Simulation summary

The B-Mg pair (B_C–Mg_Si) in 4H-SiC (No. 186) (4H polytype, charge 0, spin 1/2, on the hexagonal site of Si and the quasi-cubic site of C, about C1 symmetry, nucleus: C with 4 Si at 1.88 to 1.89 Å, 2.9 Å from the atom with the most spin) was studied in r²SCAN on HSE06 geometries (remark: this charge is never the stable one; in a test radical the isotropic part was over 25% off the all-electron value), where its isotropic HFCC for ¹³C equals 14.0 MHz and its b(¹³C) (where A∥ = a + 2b) equals 6.44 MHz. Within r²SCAN on HSE06 geometries, the Mg-N pair (Mg_C–N_C) in diamond (C) (charge 0, spin 1/2, about Cs symmetry, nucleus: C with 4 C at 1.52 to 1.55 Å, 2.29 Å from the atom with the most spin) (remark: in a test radical the isotropic part was over 25% off the all-electron value) is found to have an isotropic HFCC for ¹³C of 32.4 MHz and a b(¹³C) (where A∥ = a + 2b) of 5.32 MHz.